Calculated properties

compound & symmetry & theory & remark & result & experimental value \\
\hline
silver cadmium aluminum selenide AgCd$_2$AlSe$_4$ & I$\bar{4}$2m, tetragonal & Boltzmann equation in r2SCAN & - & Wigner coherence term as a fraction of the total lattice thermal conductivity at 300 K (r2SCAN, Boltzmann transport) 4.85 %; κ$_L$,max/κ$_L$,min at 300 K (r2SCAN, BTE) 1.00; lowest directional κ$_L$ at 300 K (r2SCAN, phonon BTE) 1.93 W m-1 K-1; r2SCAN BTE mode-averaged phonon linewidth normalized by frequency at 300 K 3.46 %; r2SCAN direction-averaged lattice thermal conductivity κ$_L$ at 300 K 1.94 W m-1 K-1 & - \\
Cu$_2$CdSnTe$_3$Se & Cm, monoclinic & Boltzmann equation in r2SCAN+rVV10 & - & Wigner coherence term as a fraction of the total lattice thermal conductivity at 300 K (r2SCAN, Boltzmann transport) 2.12 %; ratio of the largest to the smallest principal lattice thermal conductivity at 300 K in r2SCAN with van der Waals interactions 1.22; lattice thermal conductivity along the least conductive direction at 300 K (dispersion-corrected r2SCAN) 3.71 W m-1 K-1; average frequency-normalised phonon broadening at 300 K from r2SCAN including dispersion interactions 2.3 %; κ$_l$,avg (300 K, phonon BTE, r2SCAN) 4.22 W m-1 K-1 & - \\
lanthanum beryllium oxide La$_2$Be$_2$O$_5$ & C2/c, monoclinic & Boltzmann equation in r2SCAN & - & Wigner coherence term as a fraction of the total lattice thermal conductivity at 300 K (r2SCAN, Boltzmann transport) 21.85 %; lattice thermal conductivity anisotropy κ$_{max}$/κ$_{min}$ at 300 K (r2SCAN) 1.16; minimum over directions of the r2SCAN lattice thermal conductivity (LTC) at 300 K 2.47 W m-1 K-1; mean phonon Γ/ω (r2SCAN, 300 K) 3.2 %; κ$_l$,avg (300 K, phonon BTE, r2SCAN) 2.71 W m-1 K-1 & thermal conductivity 5 W/(m K) (laser rod material) \\
magnesium mercury tin arsenide MgHgSn$_2$As$_4$ & I$\bar{4}$, tetragonal & Boltzmann equation in r2SCAN+rVV10 & - & Wigner coherence term as a fraction of the total lattice thermal conductivity at 300 K (r2SCAN, Boltzmann transport) 2.89 %; ratio of the largest to the smallest principal lattice thermal conductivity at 300 K in r2SCAN with van der Waals interactions 1.19; lattice thermal conductivity along the least conductive direction at 300 K (dispersion-corrected r2SCAN) 2.10 W m-1 K-1; average frequency-normalised phonon broadening at 300 K from r2SCAN including dispersion interactions 1.9 %; κ$_l$,avg (300 K, phonon BTE, r2SCAN) 2.37 W m-1 K-1 & - \\
calcium aluminum oxide CaAl$_2$O$_4$ & P2$_1$/m, monoclinic & Boltzmann equation in r2SCAN & - & Wigner coherence term as a fraction of the total lattice thermal conductivity at 300 K (r2SCAN, Boltzmann transport) 3.25 %; κ$_L$,max/κ$_L$,min at 300 K (r2SCAN, BTE) 1.78; minimum over directions of the r2SCAN lattice thermal conductivity (LTC) at 300 K 12.2 W m-1 K-1; r2SCAN BTE mode-averaged phonon linewidth normalized by frequency at 300 K 1.06 %; κ$_l$,avg (300 K, phonon BTE, r2SCAN) 16.68 W m-1 K-1 & - \\
rhombohedral BiAlO$_3$ & - & Boltzmann equation in r2SCAN+rVV10 & - & Wigner coherence term as a fraction of the total lattice thermal conductivity at 300 K (r2SCAN, Boltzmann transport) 11.97 %; κ$_L$,max/κ$_L$,min at 300 K (r2SCAN, BTE) 1.09; lowest directional κ$_L$ at 300 K (r2SCAN, phonon BTE) 4.99 W m-1 K-1; r2SCAN BTE mode-averaged phonon linewidth normalized by frequency at 300 K 3.55 %; direction-averaged lattice thermal conductivity κ$_L$ at 300 K from dispersion-corrected r2SCAN 5.1 W m-1 K-1 & - \\
Ba3Ga3TaSi2O14 & P321 & Boltzmann equation in r2SCAN & - & Wigner coherence term as a fraction of the total lattice thermal conductivity at 300 K (r2SCAN, Boltzmann transport) 12.14 %; κ$_L$,max/κ$_L$,min at 300 K (r2SCAN, BTE) 1.53; lowest directional κ$_L$ at 300 K (r2SCAN, phonon BTE) 2.61 W m-1 K-1; r2SCAN BTE mode-averaged phonon linewidth normalized by frequency at 300 K 2.38 %; r2SCAN direction-averaged lattice thermal conductivity κ$_L$ at 300 K 3.07 W m-1 K-1 & - \\
lutetium manganese oxide LuMn$_2$O$_5$ & Pbam, orthorhombic & Boltzmann equation in r2SCAN & - & Wigner coherence term as a fraction of the total lattice thermal conductivity at 300 K (r2SCAN, Boltzmann transport) 5.65 %; r2SCAN BTE mode-averaged phonon linewidth normalized by frequency at 300 K 1.42 % & - \\
CuIn$_2$AsTe$_2$ & I$\bar{4}$m2, tetragonal & Boltzmann equation in r2SCAN & - & Wigner coherence term as a fraction of the total lattice thermal conductivity at 300 K (r2SCAN, Boltzmann transport) 0.78 %; r2SCAN BTE mode-averaged phonon linewidth normalized by frequency at 300 K 1.25 % & - \\
CuZn2AlTe4 & I-42m & Boltzmann equation in r2SCAN+rVV10 & - & Wigner coherence term as a fraction of the total lattice thermal conductivity at 300 K (r2SCAN, Boltzmann transport) 0.86 %; κ$_L$,max/κ$_L$,min at 300 K (r2SCAN, BTE) 1.02; lowest directional κ$_L$ at 300 K (r2SCAN, phonon BTE) 12.33 W m-1 K-1; r2SCAN BTE mode-averaged phonon linewidth normalized by frequency at 300 K 1.00 %; κ$_l$,avg (300 K, phonon BTE, r2SCAN) 12.52 W m-1 K-1 & - \\
Sc2InO & Cmcm & Boltzmann equation in r2SCAN & - & Wigner coherence term as a fraction of the total lattice thermal conductivity at 300 K (r2SCAN, Boltzmann transport) 1.25 %; r2SCAN BTE mode-averaged phonon linewidth normalized by frequency at 300 K 1.01 % & - \\
scandium aluminum oxide Sc$_3$AlO$_6$ & R$\bar{3}$, rhombohedral & Boltzmann equation in r2SCAN & - & Wigner coherence term as a fraction of the total lattice thermal conductivity at 300 K (r2SCAN, Boltzmann transport) 4.49 %; κ$_L$,max/κ$_L$,min at 300 K (r2SCAN, BTE) 1.13; lowest directional κ$_L$ at 300 K (r2SCAN, phonon BTE) 16.11 W m-1 K-1; r2SCAN BTE mode-averaged phonon linewidth normalized by frequency at 300 K 1.11 %; r2SCAN direction-averaged lattice thermal conductivity κ$_L$ at 300 K 17.5 W m-1 K-1 & - \\
Na$_4$TeO$_5$ & P$\bar{1}$, triclinic & Boltzmann equation in r2SCAN & - & Wigner coherence term as a fraction of the total lattice thermal conductivity at 300 K (r2SCAN, Boltzmann transport) 34.38 %; lattice thermal conductivity anisotropy κ$_{max}$/κ$_{min}$ at 300 K (r2SCAN) 1.16; minimum over directions of the r2SCAN lattice thermal conductivity (LTC) at 300 K 1.23 W m-1 K-1; mean phonon Γ/ω (r2SCAN, 300 K) 5.6 %; κ$_l$,avg (300 K, phonon BTE, r2SCAN) 1.31 W m-1 K-1 & - \\
CuAl3As2Se2 & P-4m2 & Boltzmann equation in r2SCAN & - & Wigner coherence term as a fraction of the total lattice thermal conductivity at 300 K (r2SCAN, Boltzmann transport) 0.77 %; κ$_L$,max/κ$_L$,min at 300 K (r2SCAN, BTE) 2.12; minimum over directions of the r2SCAN lattice thermal conductivity (LTC) at 300 K 5.92 W m-1 K-1; r2SCAN BTE mode-averaged phonon linewidth normalized by frequency at 300 K 1.07 %; κ$_l$,avg (300 K, phonon BTE, r2SCAN) 10.35 W m-1 K-1 & - \\
PaOI$_2$ & R3m, rhombohedral & Boltzmann equation in r2SCAN+rVV10 & - & Wigner coherence term as a fraction of the total lattice thermal conductivity at 300 K (r2SCAN, Boltzmann transport) 0.43 %; r2SCAN BTE mode-averaged phonon linewidth normalized by frequency at 300 K 0.79 % & - \\
MgCdGe$_2$P$_4$ & I$\bar{4}$, tetragonal & Boltzmann equation in r2SCAN & - & Wigner coherence term as a fraction of the total lattice thermal conductivity at 300 K (r2SCAN, Boltzmann transport) 0.54 %; κ$_L$,max/κ$_L$,min at 300 K (r2SCAN, BTE) 1.06; lowest directional κ$_L$ at 300 K (r2SCAN, phonon BTE) 13.05 W m-1 K-1; r2SCAN BTE mode-averaged phonon linewidth normalized by frequency at 300 K 0.73 %; κ$_l$,avg (300 K, phonon BTE, r2SCAN) 13.61 W m-1 K-1 & - \\
GeS$_2$ & Fdd2, orthorhombic & Boltzmann equation in r2SCAN & - & Wigner coherence term as a fraction of the total lattice thermal conductivity at 300 K (r2SCAN, Boltzmann transport) 21.00 %; κ$_L$,max/κ$_L$,min at 300 K (r2SCAN, BTE) 2.32; lowest directional κ$_L$ at 300 K (r2SCAN, phonon BTE) 0.53 W m-1 K-1; mean phonon Γ/ω (r2SCAN, 300 K) 2.8 %; r2SCAN direction-averaged lattice thermal conductivity κ$_L$ at 300 K 0.91 W m-1 K-1 & - \\
scheelite-type KTcO$_4$ & - & Boltzmann equation in r2SCAN & - & Wigner coherence term as a fraction of the total lattice thermal conductivity at 300 K (r2SCAN, Boltzmann transport) 24.83 %; κ$_L$,max/κ$_L$,min at 300 K (r2SCAN, BTE) 1.02; minimum over directions of the r2SCAN lattice thermal conductivity (LTC) at 300 K 0.89 W m-1 K-1; r2SCAN BTE mode-averaged phonon linewidth normalized by frequency at 300 K 6.23 %; κ$_l$,avg (300 K, phonon BTE, r2SCAN) 0.90 W m-1 K-1 & - \\
strontium aluminum arsenide Sr$_3$Al$_2$As$_4$ & C2/c, monoclinic & Boltzmann equation in r2SCAN & - & Wigner coherence term as a fraction of the total lattice thermal conductivity at 300 K (r2SCAN, Boltzmann transport) 9.55 %; κ$_L$,max/κ$_L$,min at 300 K (r2SCAN, BTE) 1.31; lowest directional κ$_L$ at 300 K (r2SCAN, phonon BTE) 1.48 W m-1 K-1; r2SCAN BTE mode-averaged phonon linewidth normalized by frequency at 300 K 1.44 %; r2SCAN direction-averaged lattice thermal conductivity κ$_L$ at 300 K 1.78 W m-1 K-1 & - \\
Ca4ZrN4 & P-1 & Boltzmann equation in r2SCAN & - & Wigner coherence term as a fraction of the total lattice thermal conductivity at 300 K (r2SCAN, Boltzmann transport) 6.57 %; κ$_L$,max/κ$_L$,min at 300 K (r2SCAN, BTE) 1.17; lowest directional κ$_L$ at 300 K (r2SCAN, phonon BTE) 6.62 W m-1 K-1; r2SCAN BTE mode-averaged phonon linewidth normalized by frequency at 300 K 1.63 %; κ$_l$,avg (300 K, phonon BTE, r2SCAN) 7.16 W m-1 K-1; isotropically averaged lattice contribution to the thermal conductivity for a crystallite size of 20 nm at 300 K (DFT, r2SCAN) 3 W m-1 K-1 & - \\
antifluorite Mg$_2$Ge & Fm$\bar{3}$m, cubic & Boltzmann equation in r2SCAN & - & Wigner coherence term as a fraction of the total lattice thermal conductivity at 300 K (r2SCAN, Boltzmann transport) 2.00 %; κ$_L$,max/κ$_L$,min at 300 K (r2SCAN, BTE) 1.00; lowest directional κ$_L$ at 300 K (r2SCAN, phonon BTE) 10.14 W m-1 K-1; r2SCAN BTE mode-averaged phonon linewidth normalized by frequency at 300 K 1.10 %; r2SCAN direction-averaged lattice thermal conductivity κ$_L$ at 300 K 10.1 W m-1 K-1 & thermal conductivity 0.0628 W/(cm K) \\
Y$_6$FeSi$_2$S$_{14}$ & P3, trigonal & Boltzmann equation in r2SCAN & - & Wigner coherence term as a fraction of the total lattice thermal conductivity at 300 K (r2SCAN, Boltzmann transport) 30.81 %; mean phonon Γ/ω (r2SCAN, 300 K) 4.0 % & - \\
AgPt2Se3 & P-3m1 & Boltzmann equation in r2SCAN & - & Wigner coherence term as a fraction of the total lattice thermal conductivity at 300 K (r2SCAN, Boltzmann transport) 7.30 %; κ$_L$,max/κ$_L$,min at 300 K (r2SCAN, BTE) 3.96; lowest directional κ$_L$ at 300 K (r2SCAN, phonon BTE) 0.70 W m-1 K-1; r2SCAN BTE mode-averaged phonon linewidth normalized by frequency at 300 K 1.49 %; κ$_l$,avg (300 K, phonon BTE, r2SCAN) 2.08 W m-1 K-1; isotropically averaged lattice contribution to the thermal conductivity for a crystallite size of 20 nm at 300 K (DFT, r2SCAN) 1.14 W m-1 K-1 & - \\
zinc-blende CdSe & F-43m & Boltzmann equation in r2SCAN+rVV10 & - & Wigner coherence term as a fraction of the total lattice thermal conductivity at 300 K (r2SCAN, Boltzmann transport) 2.08 %; κ$_L$,max/κ$_L$,min at 300 K (r2SCAN, BTE) 1.00; lowest directional κ$_L$ at 300 K (r2SCAN, phonon BTE) 6.96 W m-1 K-1; r2SCAN BTE mode-averaged phonon linewidth normalized by frequency at 300 K 2.57 %; κ$_l$,avg (300 K, phonon BTE, r2SCAN) 6.96 W m-1 K-1 & CdSe (wurtzite, P63mc): thermal conductivity 6.2 W/(m K) (single crystal) \\
Mg4As2O9 & P-3c1 & Boltzmann equation in r2SCAN & - & Wigner coherence term as a fraction of the total lattice thermal conductivity at 300 K (r2SCAN, Boltzmann transport) 6.53 %; κ$_L$,max/κ$_L$,min at 300 K (r2SCAN, BTE) 1.04; lowest directional κ$_L$ at 300 K (r2SCAN, phonon BTE) 10.43 W m-1 K-1; r2SCAN BTE mode-averaged phonon linewidth normalized by frequency at 300 K 1.40 %; κ$_l$,avg (300 K, phonon BTE, r2SCAN) 10.69 W m-1 K-1; isotropically averaged lattice contribution to the thermal conductivity for a crystallite size of 20 nm at 300 K (DFT, r2SCAN) 4.02 W m-1 K-1 & - \\
barium yttrium indium telluride Ba$_2$YInTe$_5$ & Cmc2$_1$, orthorhombic & Boltzmann equation in r2SCAN & - & Wigner coherence term as a fraction of the total lattice thermal conductivity at 300 K (r2SCAN, Boltzmann transport) 10.14 %; κ$_L$,max/κ$_L$,min at 300 K (r2SCAN, BTE) 3.27; lowest directional κ$_L$ at 300 K (r2SCAN, phonon BTE) 0.57 W m-1 K-1; r2SCAN BTE mode-averaged phonon linewidth normalized by frequency at 300 K 1.88 %; κ$_l$,avg (300 K, phonon BTE, r2SCAN) 1.07 W m-1 K-1 & - \\
Bi$_2$Te$_2$S & R$\bar{3}$m, rhombohedral & Boltzmann equation in r2SCAN+rVV10 & relaxed again to a volume 8% larger than its try's & Wigner coherence term as a fraction of the total lattice thermal conductivity at 300 K (r2SCAN, Boltzmann transport) 5.00 %; κ$_L$,max/κ$_L$,min at 300 K (r2SCAN, BTE) 3.47; lowest directional κ$_L$ at 300 K (r2SCAN, phonon BTE) 0.79 W m-1 K-1; r2SCAN BTE mode-averaged phonon linewidth normalized by frequency at 300 K 2.90 %; κ$_l$,avg (300 K, phonon BTE, r2SCAN) 2.08 W m-1 K-1 & - \\
AgGaTeS & Cc, monoclinic & Boltzmann equation in r2SCAN & - & Wigner coherence term as a fraction of the total lattice thermal conductivity at 300 K (r2SCAN, Boltzmann transport) 9.00 %; κ$_L$,max/κ$_L$,min at 300 K (r2SCAN, BTE) 1.35; lowest directional κ$_L$ at 300 K (r2SCAN, phonon BTE) 0.89 W m-1 K-1; r2SCAN BTE mode-averaged phonon linewidth normalized by frequency at 300 K 3.60 %; r2SCAN direction-averaged lattice thermal conductivity κ$_L$ at 300 K 1.02 W m-1 K-1 & - \\
ZnRuO4 & P2/c & Boltzmann equation in r2SCAN & - & Wigner coherence term as a fraction of the total lattice thermal conductivity at 300 K (r2SCAN, Boltzmann transport) 7.03 %; r2SCAN BTE mode-averaged phonon linewidth normalized by frequency at 300 K 2.53 % & - \\
lithium magnesium indium telluride LiMg$_2$InTe$_4$ & I$\bar{4}$2m, tetragonal & Boltzmann equation in r2SCAN+rVV10 & - & Wigner coherence term as a fraction of the total lattice thermal conductivity at 300 K (r2SCAN, Boltzmann transport) 1.04 %; κ$_L$,max/κ$_L$,min at 300 K (r2SCAN, BTE) 1.21; lowest directional κ$_L$ at 300 K (r2SCAN, phonon BTE) 5.50 W m-1 K-1; r2SCAN BTE mode-averaged phonon linewidth normalized by frequency at 300 K 1.19 %; κ$_l$,avg (300 K, phonon BTE, r2SCAN) 5.88 W m-1 K-1 & - \\
magnesium cobalt chromium sulfide Mg$_2$CoCr$_3$S$_8$ & R$\bar{3}$m, rhombohedral & Boltzmann equation in r2SCAN & - & Wigner coherence term as a fraction of the total lattice thermal conductivity at 300 K (r2SCAN, Boltzmann transport) 1.04 %; r2SCAN BTE mode-averaged phonon linewidth normalized by frequency at 300 K 0.44 % & - \\
zinc-blende AlAs & F$\bar{4}$3m, cubic & Boltzmann equation in r2SCAN & - & Wigner coherence term as a fraction of the total lattice thermal conductivity at 300 K (r2SCAN, Boltzmann transport) 0.32 %; κ$_L$,max/κ$_L$,min at 300 K (r2SCAN, BTE) 1.00; lowest directional κ$_L$ at 300 K (r2SCAN, phonon BTE) 101.92 W m-1 K-1; r2SCAN BTE mode-averaged phonon linewidth normalized by frequency at 300 K 0.28 %; κ$_l$,avg (300 K, phonon BTE, r2SCAN) 101.92 W m-1 K-1 & thermal conductivity 0.8 W/(cm K) (zincblende) \\